Experimentally, unstrained B2 Ca1 O6 Sn1 (nordenskioldine, dolomite type, R-3) has a density of 4.2 g/cm³ (measured specific gravity). Experimentally, unstrained B2 Ca1 O6 Sn1 (nordenskioldite, dolomite type, R-3) has a = 4.858, c = 16.08 Å. With PBE, we obtain for B2 Ca1 O6 Sn1 (No. 148) ((10-10) biaxial strain, ε = -1.5%) a lattice parameter c of 16.10 Å, a mass per unit volume of 4.101 g/cm³, an average nearest-neighbor distance of 1.551 Å, a minimum first-shell coordination distance d_min of Sn of 2.074 Å, a largest Sn–ligand distance in the first coordination shell of 2.093 Å and an ε_⊥ (normal to the (10-10) plane) of 1.013 %.